{"compound": "Au5Sb", "space_group": "R32", "system": "neutral Sb vacancy, 24-atom cell, Sb-rich", "method": "PET-OMAD-S (machine-learned potential)", "E_f [eV]": 0.67}
{"compound": "Li₅Sn₂", "space_group": "R3̄m", "system": "neutral Sn monovacancy (V_Sn), Sn-rich limit, 28-atom supercell", "method": "GGA-PBE", "remark": "doubtful", "E_f [eV]": 1.68}
{"compound": "InGaZnO₄ (IGZO)", "space_group": "R3m", "system": "neutral In antisite on the Ga site (In_Ga), relative to the pure elements, supercell of 28 atoms", "method": "WC", "remark": "doubtful: it includes the strain energy of another functional's geometry", "E_f [eV]": 1.58}
{"compound": "HfZrTiN3", "space_group": "P3m1", "system": "neutral Ti vacancy, 24-atom cell, from the pure elements", "method": "GGA-PBEsol", "E_f [eV]": 3.59}